First-principles data

Mg4IrAg2 [R-3m] by r²SCAN → ΔHf -0.21 eV/atom
C11H8CdClN3S [P-1] by r2SCAN+rVV10 → ΔHf -0.08 eV/atom
Co3Rh [Pm-3m] by r²SCAN → ΔHf 0.00 eV/atom
Hf8C3N3S2 [P-3m1] by r²SCAN → ΔHf -1.52 eV/atom
CaSn4Se5 [Immm] by r2SCAN+rVV10 → ΔHf -0.80 eV/atom
copper pyrovanadate [C2/c] by r2SCAN+U → ΔHf -1.73 eV/atom
Mn2Ge [Pnma] by r²SCAN → ΔHf -0.17 eV/atom
Nb2FePtSn2 [I-42d] by r²SCAN → ΔHf -0.37 eV/atom